Calculated properties

compound  symmetry  system  functional  result
PdSn intermetallic  Pnma  -  LDA  density of states within about 0.4 eV of the Fermi level 0.261 states/eV per atom
zirconium dodecaboride  Fm-3m  -  r²SCAN-L  density of states within about 0.4 eV of the Fermi level 0.101 states/eV per atom
Pt5SSe8Te  P3m1  +1% biaxial strain in the (0001) plane  rev-vdW-DF2  density of states within about 0.4 eV of the Fermi level 0.326 states/eV per atom; energy relative to the unstrained cell 2.243 meV/atom; mean in-plane stress, positive in tension 1.681 GPa
YSiGe  P-6m2  P-6m2 order with 100% unlike pairs  r²SCAN+SOC  density of states within about 0.4 eV of the Fermi level 0.509 states/eV per atom; energy relative to the P6/mmm order 6.427 meV/atom
TiW3S4Se4  P3m1  -  optB88-vdW  density of states within about 0.4 eV of the Fermi level 0.150 states/eV per atom
ZrMn6AlIn3Sn2  P-6m2  spins alternating (10-11) planes  PBEsol  density of states within about 0.4 eV of the Fermi level 0.971 states/eV per atom; largest spin moment on one atom 2.315 μB; energy relative to the ferromagnetic start 56.85 meV per Mn atom
MoZn12  Im-3  -  BLYP  density of states within about 0.4 eV of the Fermi level 0.319 states/eV per atom
W3VS7Te  P3m1  spins alternating (0001) planes  r²SCAN+D3(BJ)  density of states within about 0.4 eV of the Fermi level 0.119 states/eV per atom; largest spin moment on one atom 0.895 μB